formula  space group  system  functional  calculated band gap [eV]  measured
FeNiB2  Pmc21  +0.75% shear strain between [001] and [010]  PBEsol  0.00  -
Na2CO3  C2/m  biaxially strained by -1.2% in the (001) plane  PBE0@PBE  6.48  -
Pb2MgSr2O7  P-421m  -  HSE03  2.61  -
Zr5HfN6  C2/m  biaxially strained by -1% in the (100) plane  r2SCAN  0.00  -
ZnGeO2  Cm  -  LDA  2.09  -
CdCl2  P-4m2  -  PBE0@PBE  5.01  CdCl2 (phase not stated): band gap = 6.7 eV (35 K, approximate, onset of interband transition above exciton peak, reflectance)
Al2Ga2P3As  Pm  -  PBEsol  1.13  -
Mo4SSe7  Pm  +2% uniaxial strain along [100], other dimensions held  PBE0@PBE  1.94  -